A Zn atom (bonded to 4 O at 1.95 to 2.11 Å) in a-InGaZnO (In:Ga:Zn = 1:2:1) (defect-free, quenched sample 6) was studied in LAK on r²SCAN geometries (remark: such values missed their lab check; a learned potential made the glass), where its ⁶⁷Zn quadrupole coupling C_Q (eQV_zz/h) equals 26.2 MHz.
Within DFT-r2SCAN, a Zn atom (bonded to 4 O; 3.54 Å from the defect) at an O vacancy (charge 0; the missing O was bonded to 4 Zn; nearest metals Zn at 1.6 Å, Zn at 1.8 Å, Zn at 1.9 Å, Zn at 2.6 Å and Ga at 3.5 Å) in a-InGaZnO (In:Ga:Zn = 1:3:6) (remark: such values missed their lab check; a learned potential made the glass) is found to have a ⁶⁷Zn quadrupole coupling C_Q (eQV_zz/h) of 19.0 MHz and an asymmetry parameter of the nuclear quadrupole interaction of 0.41.
A Zn atom (bonded to 3 O; to 4 O without the defect; 2.39 Å from the defect) at an O vacancy (charge +2; the missing O was bonded to 1 In and 2 Zn; nearest metals Zn at 2.0 Å, In at 2.1 Å, Zn at 2.4 Å, Zn at 3.4 Å and Zn at 3.4 Å) in In-Zn-O in the amorphous phase (In:Zn at. ratio 1:1) was studied in HSE06 on r²SCAN geometries (remark: such values missed their lab check; a learned potential made the glass; includes a lasting rearrangement of the glass), where its ⁶⁷Zn quadrupole coupling C_Q (eQV_zz/h) equals 57.7 MHz.
Within LAK on r²SCAN geometries, a Zn atom (bonded to 3 O; to 4 O without the defect; 2.70 Å from the defect) at an O vacancy holding one H (charge -1; as H on metal; the missing O was bonded to 1 In, 1 Ga and 2 Zn; nearest metals Ga at 1.8 Å, Zn at 2.1 Å, In at 2.4 Å, Zn at 2.7 Å and Ga at 3.2 Å) in amorphous In-Ga-Zn oxide (In:Ga:Zn = 3:2:1) (remark: such values missed their lab check; a learned potential made the glass; it may ionize in a larger cell; metals trap two of the electrons, and in HSE06 such forms are almost never as stable as charge +1) is found to have a ⁶⁷Zn quadrupole coupling C_Q (eQV_zz/h) of 55.1 MHz.
A Zn atom (bonded to 4 O; to 5 O without the defect; 2.28 Å from the defect) at an O vacancy (charge +2; the missing O was bonded to 2 In and 1 Zn; nearest metals Zn at 2.3 Å, In at 2.3 Å, In at 2.8 Å, In at 3.1 Å and In at 3.2 Å) in a-InGaZnO (In:Ga:Zn = 2:1:3) was studied in DFT-r2SCAN (remark: such values missed their lab check; a learned potential made the glass), where its ⁶⁷Zn quadrupole coupling C_Q (eQV_zz/h) equals 32.2 MHz and its asymmetry parameter of the nuclear quadrupole interaction equals 0.61.
Within DFT-r2SCAN, a Zn atom (bonded to 4 O; 3.51 Å from the defect) at interstitial H (charge -1; as a hydroxyl; nearest metals Zn at 2.3 Å, Zn at 2.6 Å, In at 2.7 Å, In at 2.7 Å and In at 3.0 Å) in In-Zn-O in the amorphous phase (In:Zn at. ratio 5:1) (remark: such values missed their lab check; a learned potential made the glass; it may ionize in a larger cell; metals trap two of the electrons, and in HSE06 such forms are almost never as stable as charge +1; includes a lasting rearrangement of the glass) is found to have a ⁶⁷Zn quadrupole coupling C_Q (eQV_zz/h) of -22.9 MHz and an asymmetry parameter of the nuclear quadrupole interaction of 0.55.
A Zn atom (bonded to 3 O; to 4 O without the defect; 1.66 Å from the defect) at an O vacancy (charge 0; the missing O was bonded to 1 In and 2 Zn; nearest metals Zn at 1.7 Å, Zn at 1.8 Å, In at 1.8 Å, In at 3.2 Å and Ga at 3.5 Å) in a-InGaZnO (In:Ga:Zn = 3:1:2) was studied in HSE06 on r²SCAN geometries (remark: such values missed their lab check; a learned potential made the glass), where its ⁶⁷Zn quadrupole coupling C_Q (eQV_zz/h) equals -13.3 MHz.
A Zn atom (bonded to 4 O; 3.60 Å from the defect) at an O vacancy holding one H (charge -1; as H on metal; the missing O was bonded to 2 In and 1 Ga; nearest metals Ga at 1.6 Å, In at 1.6 Å, In at 2.8 Å, Ga at 3.2 Å and Zn at 3.5 Å) in a-InGaZnO (In:Ga:Zn = 2:1:2) was studied in LAK on r²SCAN geometries (remark: such values missed their lab check; a learned potential made the glass; it may ionize in a larger cell; metals trap two of the electrons, and in HSE06 such forms are almost never as stable as charge +1), where its ⁶⁷Zn quadrupole coupling C_Q (eQV_zz/h) equals -19.8 MHz.
Within LAK on r²SCAN geometries, a Zn atom (bonded to 4 O; 3.14 Å from the defect) at interstitial H (charge -1; as H on metal; nearest metals Zn at 2.0 Å, In at 2.0 Å, Zn at 2.0 Å, Zn at 2.3 Å and Zn at 3.1 Å) in amorphous In-Zn oxide (In:Zn = 2:1) (remark: such values missed their lab check; a learned potential made the glass; it may ionize in a larger cell; usually not the lowest form at this charge; the sign means little, as η is near 1) is found to have a ⁶⁷Zn quadrupole coupling C_Q (eQV_zz/h) of 10.7 MHz.
A Zn atom (with a share of the trapped electrons; neighbours O at 1.95, 2.08 and 2.39 Å; nearest metal Ga at 2.36 Å; 2.25 Å from the defect) at interstitial H (charge -1; as a hydroxyl; nearest metals Zn at 2.2 Å, Ga at 2.6 Å, Ga at 2.7 Å, Ga at 2.8 Å and Ga at 2.9 Å) in amorphous Ga-Zn oxide (Ga:Zn = 5:1) was studied in DFT-r2SCAN (remark: such values missed their lab check; a learned potential made the glass; metals trap two of the electrons; includes a lasting rearrangement of the glass; the sign means little, as η is near 1), where its ⁶⁷Zn quadrupole coupling C_Q (eQV_zz/h) equals 33.8 MHz and its asymmetry parameter of the nuclear quadrupole interaction equals 0.95.
Within HSE06 on r²SCAN geometries, a Zn atom (bonded to 4 O; 3.23 Å from the defect) at interstitial H (charge +1; as a hydroxyl; nearest metals Ga at 2.4 Å, Zn at 2.6 Å, Zn at 2.9 Å, Ga at 3.2 Å and Zn at 3.2 Å) in Ga-Zn-O in the amorphous phase (Ga:Zn at. ratio 1:1) (remark: such values missed their lab check; a learned potential made the glass; includes a lasting rearrangement of the glass) is found to have a ⁶⁷Zn quadrupole coupling C_Q (eQV_zz/h) of -27.4 MHz.
Within DFT-r2SCAN, a Zn atom (bonded to 4 O; 2.64 Å from the defect) at interstitial H (charge -1; as a hydroxyl; nearest metals Zn at 2.4 Å, Ga at 2.6 Å, Zn at 2.6 Å, Ga at 2.7 Å and Zn at 2.8 Å) in a-InGaZnO (In:Ga:Zn = 1:1:4) (remark: such values missed their lab check; a learned potential made the glass; the structure isn't a minimum in HSE06; it may ionize in a larger cell; metals trap two of the electrons, and in HSE06 such forms are almost never as stable as charge +1; includes a lasting rearrangement of the glass) is found to have a ⁶⁷Zn quadrupole coupling C_Q (eQV_zz/h) of -15.6 MHz and an asymmetry parameter of the nuclear quadrupole interaction of 0.19.
Within HSE06 on r²SCAN geometries, a Zn atom (bonded to 5 O; 3.82 Å from the defect) at an O vacancy holding one H (charge +1; as H on metal; the missing O was bonded to 1 Ga and 3 Zn; nearest metals Ga at 1.8 Å, Zn at 2.3 Å, Zn at 2.4 Å, Zn at 2.5 Å and Zn at 3.6 Å) in Ga-Zn-O in the amorphous phase (Ga:Zn at. ratio 1:2) (remark: such values missed their lab check; a learned potential made the glass) is found to have a ⁶⁷Zn quadrupole coupling C_Q (eQV_zz/h) of 17.7 MHz.
A Zn atom (neighbours O at 1.92, 2.00, 2.14 and 2.41 Å; H at 1.61 Å; nearest metal Zn at 2.92 Å; 1.61 Å from the defect) at interstitial H (charge -1; as H on metal; nearest metals Zn at 1.6 Å, Zn at 1.6 Å, Zn at 2.8 Å, Zn at 2.9 Å and Zn at 3.2 Å) in Ga-Zn-O in the amorphous phase (Ga:Zn at. ratio 1:5) was studied in LAK on r²SCAN geometries (remark: such values missed their lab check; a learned potential made the glass; usually not the lowest form at this charge; includes a lasting rearrangement of the glass), where its ⁶⁷Zn quadrupole coupling C_Q (eQV_zz/h) equals -20.3 MHz and its asymmetry parameter of the nuclear quadrupole interaction equals 0.62.
A Zn atom (bonded to 4 O; to 3 O without the defect; 3.34 Å from the defect) at an O vacancy (charge +2; the missing O was bonded to 4 Zn; nearest metals Zn at 2.3 Å, Zn at 2.4 Å, Zn at 2.4 Å, Zn at 3.3 Å and Zn at 3.4 Å) in amorphous InGaZnO$_{4}$ was studied in HSE06 on r²SCAN geometries (remark: such values missed their lab check; a learned potential made the glass), where its ⁶⁷Zn quadrupole coupling C_Q (eQV_zz/h) equals -34.0 MHz.
A Zn atom (bonded to 4 O at 1.90 to 2.05 Å) in a-InGaZnO (In:Ga:Zn = 1:1:2) (defect-free, quenched sample 8) was studied in LAK on r²SCAN geometries (remark: such values missed their lab check; a learned potential made the glass), where its ⁶⁷Zn quadrupole coupling C_Q (eQV_zz/h) equals 22.5 MHz.
Within DFT-r2SCAN, a Zn atom (bonded to 5 O; to 4 O without the defect; 3.86 Å from the defect) at an O vacancy holding two H (charge 0; as two H on metals; the missing O was bonded to 2 In and 1 Zn; nearest metals Zn at 1.8 Å, In at 1.9 Å, In at 2.4 Å, In at 3.1 Å and Zn at 3.6 Å) in amorphous In-Zn oxide (In:Zn = 1:2) (remark: such values missed their lab check; a learned potential made the glass) is found to have a ⁶⁷Zn quadrupole coupling C_Q (eQV_zz/h) of -19.9 MHz and an asymmetry parameter of the nuclear quadrupole interaction of 0.29.
A Zn atom (bonded to 3 O; to 4 O without the defect; 1.68 Å from the defect) at an O vacancy (charge 0; the missing O was bonded to 2 In and 2 Zn; nearest metals In at 1.7 Å, Zn at 1.7 Å, In at 2.4 Å, Zn at 2.7 Å and Zn at 3.1 Å) in a-InGaZnO (In:Ga:Zn = 5:1:6) was studied in HSE06 on r²SCAN geometries (remark: such values missed their lab check; a learned potential made the glass), where its ⁶⁷Zn quadrupole coupling C_Q (eQV_zz/h) equals 29.5 MHz.
Within r²SCAN with semicore states, a Zn atom (bonded to 5 O at 1.94 to 2.18 Å) in a-InGaZnO (In:Ga:Zn = 2:3:1) (defect-free, quenched sample 4) (remark: such values missed their lab check; a learned potential made the glass; the sign means little, as η is near 1) is found to have a ⁶⁷Zn quadrupole coupling C_Q (eQV_zz/h) of 15.2 MHz.
A Zn atom (bonded to 4 O and 1 H; to 4 O without the defect; 1.97 Å from the defect) at an O vacancy holding one H (charge +1; as H on metal; the missing O was bonded to 1 In, 1 Ga and 1 Zn; nearest metals Ga at 1.8 Å, Zn at 2.0 Å, In at 2.2 Å, In at 3.3 Å and In at 3.7 Å) in a-InGaZnO (In:Ga:Zn = 10:1:1) was studied in DFT-r2SCAN (remark: such values missed their lab check; a learned potential made the glass; the structure isn't a minimum in HSE06), where its ⁶⁷Zn quadrupole coupling C_Q (eQV_zz/h) equals 29.2 MHz and its asymmetry parameter of the nuclear quadrupole interaction equals 0.18.
Within LAK on r²SCAN geometries, a Zn atom (bonded to 5 O at 1.90 to 2.33 Å) in a-InGaZnO (In:Ga:Zn = 1:4:1) (defect-free, quenched sample 8) (remark: such values missed their lab check; a learned potential made the glass) is found to have a ⁶⁷Zn quadrupole coupling C_Q (eQV_zz/h) of 40.7 MHz.
A Zn atom (bonded to 4 O; 2.81 Å from the defect) at an O vacancy with one H 2.6 Å away (charge -1; as H on metal; the missing O was bonded to 1 Ga and 3 Zn; the metals nearest to the vacant site are Ga at 1.5 Å, Zn at 1.7 Å, Zn at 1.8 Å, Zn at 3.0 Å and Ga at 3.3 Å) in a-InGaZnO (In:Ga:Zn = 1:3:2) was studied in DFT-r2SCAN (remark: such values missed their lab check; a learned potential made the glass; metals trap two of the electrons, and in HSE06 such forms are almost never as stable as charge +1), where its ⁶⁷Zn quadrupole coupling C_Q (eQV_zz/h) equals 39.5 MHz and its asymmetry parameter of the nuclear quadrupole interaction equals 0.70.
Within HSE06 on r²SCAN geometries, a Zn atom (bonded to 4 O; 2.93 Å from the defect) at an O vacancy (charge +2; the missing O was bonded to 2 In and 2 Zn; nearest metals In at 2.0 Å, In at 2.2 Å, Zn at 2.6 Å, Zn at 2.9 Å and Zn at 3.1 Å) in a-InGaZnO (In:Ga:Zn = 3:1:1) (remark: such values missed their lab check; a learned potential made the glass; includes a lasting rearrangement of the glass) is found to have a ⁶⁷Zn quadrupole coupling C_Q (eQV_zz/h) of -30.9 MHz.
Within LAK on r²SCAN geometries, a Zn atom (bonded to 4 O; 2.83 Å from the defect) at an O vacancy with one H 2.5 Å away (charge -1; as H on metal; the missing O was bonded to 1 In and 3 Zn; the metals nearest to the vacant site are Zn at 1.5 Å, Zn at 1.7 Å, In at 2.1 Å, Zn at 2.1 Å and Zn at 3.1 Å) in In-Zn-O in the amorphous phase (In:Zn at. ratio 1:3) (remark: such values missed their lab check; a learned potential made the glass; it may ionize in a larger cell; metals trap two of the electrons, and in HSE06 such forms are almost never as stable as charge +1) is found to have a ⁶⁷Zn quadrupole coupling C_Q (eQV_zz/h) of 22.2 MHz.